Computed values

We ran r²SCAN on PaNiBN (space group P4/nmm) and found that its quadrupole coupling size (B) is 0.264 MHz, its highest NQR line (B) is 0.132 MHz, its field gradient Vzz (N) is -0.08 ×10²¹ V/m², its field gradient's asymmetry (N) is 0.00, its quadrupole coupling size (N) is 0.040 MHz and its highest NQR line (N) is 0.030 MHz. When LaSc2Mg (space group Immm, #71) is calculated with r²SCAN, the quadrupole coupling size (Sc) is 7.70 MHz, the highest NQR line (Sc) is 1.65 MHz, the field gradient Vzz (Mg) is -0.60 ×10²¹ V/m², the field gradient's asymmetry (Mg) is 0.96, the quadrupole coupling size (Mg) is 2.90 MHz and the highest NQR line (Mg) is 0.772 MHz. When CoRuSi (space group Pnma, #62) is calculated with r²SCAN, the quadrupole coupling size (Ru) is 62.2 MHz, the highest NQR line (Ru) is 18.0 MHz, the field gradient Vzz (Si) is -1.98 ×10²¹ V/m² and the field gradient's asymmetry (Si) is 0.95. We ran r²SCAN on ZrPtIn2 (space group Cmcm, #63) and found that its quadrupole coupling size (In) is 133 MHz and its highest NQR line (In) is 22.1 MHz. We ran r2SCAN+rVV10 on SrCaPCl (space group P3m1, #156) and found that its quadrupole coupling size (Cl) is 1.43 MHz and its highest NQR line (Cl) is 0.714 MHz. When AgSnGeTe3 (space group P21/m, #11) is calculated with r2SCAN+rVV10, the quadrupole coupling size (Ge) is 4.44 MHz and the highest NQR line (Ge) is 0.693 MHz. We ran r²SCAN on SrAg2InSn (space group Imm2, #44) and found that its quadrupole coupling size (In) is 70.3 MHz, its highest NQR line (In) is 11.7 MHz, its field gradient Vzz (Sn) is 5.84 ×10²¹ V/m² and its field gradient's asymmetry (Sn) is 0.20. When CaY2Ge4O12 (space group Cmme, #67) is calculated with r²SCAN, the quadrupole coupling size (Ge) is 51.0 MHz and the highest NQR line (Ge) is 8.31 MHz.